Calculated properties

## H/Si(100)-(2×1) at 1 ML coverage (one H on each dimerized Si), band of the C-H stretch of CH bonded to two C and Hf (5 modes per cell) at the reacting site after the step Si-H* + HfCp(NMe2)3 → Si-Hf(C5H5)(NMe2)2* + HNMe2, 1.2 nm² cell
r²SCAN+rVV10 results
remark: not checked against measurements; this method's intensities are noisy on Si and Ge, and weak ones by twofold or more; the product may have lower forms
IR intensity per cell from the dynamic dipole normal to the surface: 1.6 km/mol

## HfF4 surface with (100) orientation, reaction Hf* + 4 F* + 2 HI(g) → Hf vacancy + HfF2I2(g) + 2 HF(g) at a top Hf atom (originally bonded to 6 F), 1.52 nm² cell
ωB97M-V//r²SCAN+rVV10 results
remark: r2SCAN+rVV10 missed its lab check on which materials etch
net reaction energy per atom removed: 4.35 eV

## Ir(111): cyclo[C(CHC)CHCHCHCH]* → cyclo[C(CHC)CCHCHCH]* + H*
rev-vdW-DF2 results
remark: not checked against measurements
reaction energy with each species adsorbed separately: 0.53 eV

## TiN (100), bare, reaction EtSH → SEt* + H* (by S-H scission, with the H going to the surface's N; EtSH = ethanethiol), 1.16 nm² cell
RPBE//r²SCAN+rVV10 results
remark: not checked against measurements
reaction energy to the adsorbed products, relative to the separated reactants: 0.13 eV

## the 180° domain wall on (110) in polar orthorhombic (Pca21) Hf0.5Zr0.5O2, a twin that exchanges a and b, by the operation (b,-a,-c), cations ordered in planes that alternate along c
LDA on r²SCAN+rVV10 geometries results
remark: not checked against measurements; the cell's two walls differ
σ_DW: 541 mJ/m²
rigid-wall hopping barrier for one step, O staying in its cation tetrahedron: 74.3 mJ/m²

## amorphous In-Ga-Zn oxide (In:Ga:Zn = 3:1:2), O atom (bonded to 3 In and 1 Ga; 2.98 Å from the defect) at interstitial H (charge -1; as H on metal; nearest metals Ga at 1.7 Å, In at 1.9 Å, Zn at 2.2 Å, Ga at 3.0 Å and In at 3.4 Å)
r²SCAN results
remark: such values missed their lab check; a learned potential made the glass; the structure isn't a minimum in HSE06; usually not the lowest form at this charge
C_Q(¹⁷O): 2.84 MHz
η (EFG): 0.44

## bare cubic TaN(100), distorted, bis(2,4-dimethylpentadienyl)ruthenium adsorbed, 1.54 nm² cell, gas at 10 Pa
transition-state theory on rev-vdW-DF2//r²SCAN+rVV10 results
remark: not checked against measurements; includes a rearrangement of the surface; its electronic state is in doubt; the adsorbed molecule has a nearly broken bond; the ideal slab's distortion is peculiar to this cell
log10 of the equilibrium fractional coverage of the molecular (non-dissociated) precursor state at 250 °C, ignoring its reactions: 0.0

## amorphous SiO2 with 4.1 OH per nm², reaction HexSH → C6H13S* + H* (by S-H scission, opening one of the surface's Si-O bonds; HexSH = hexanethiol), 1.45 nm² cell
rev-vdW-DF2//r²SCAN+rVV10 results
remark: r2SCAN+rVV10 missed its lab check on barriers; a lower path may exist; one patch of a glass that a learned potential made; the saddle covers only part of the step; the slab has a lower form
activation barrier relative to the adsorbed state: 1.59 eV
ΔE_TS (vs. separated reactants): 0.60 eV

## oxygen vacancy, amorphous InGaZnO4, 3 K/ps cooling, mean over samples
HISS + transition-state theory with r²SCAN prefactors results
remark: a learned potential made the glass; not checked against measurements
common logarithm of the defect's diffusion coefficient in cm² s⁻¹, charge state +2, 100 °C: -24.3
common logarithm of the defect's diffusion coefficient in cm² s⁻¹, charge state +2, 200 °C: -19.3
common logarithm of the defect's diffusion coefficient in cm² s⁻¹, charge state +2, 300 °C: -16.1
common logarithm of the defect's diffusion coefficient in cm² s⁻¹, charge state +2, 400 °C: -13.8

## NaCl-type MgO with 4 Be substituted for Mg per 16 formula units, one quasi-random cell, (111) film clamped to the lattice of VN, space group P1, pseudocubic axes a ≤ b ≤ c
PBEsol on r²SCAN+rVV10 geometries results
remark: not checked against measurements; for one orientation of the dopants
mean Born dynamical charge of beryllium in the a direction: 1.90 e
average Born effective charge of Be along the b axis: 1.90 e
mean Be Born charge Z* parallel to the c axis: 1.82 e
mean Born dynamical charge of magnesium in the a direction: 1.97 e
average Born effective charge of Mg along the b axis: 1.96 e
mean Mg Born charge Z* parallel to the c axis: 1.98 e

## wurtzite Zn0.67Mg0.33O with Li on 8.33% of the cation sites and compensating vacancies on 4.17% of the O sites, stress-free, one quasi-random Zn28Mg16Li4O46 cell, single domain
HSE06 results
remark: not checked against measurements
piezoelectric coefficient e33: 1.33 C/m2
piezoelectric coefficient e31: -0.50 C/m2
piezoelectric coefficient e15: -0.39 C/m2
e31,f: -1.18 C/m2

## a 3-atom Ru cluster on Ag(111), lowest form found, unreacted with the surface
r²SCAN+rVV10 results
remark: this method missed its lab check
binding energy per atom relative to isolated adatoms (positive = bound): 1.30 eV
E_detach (one atom to an isolated adatom): 2.17 eV
formation energy per atom relative to the bulk metal: 2.69 eV
average energy per atom needed to remove all atoms of the cluster from the surface to vacuum as free atoms: 3.98 eV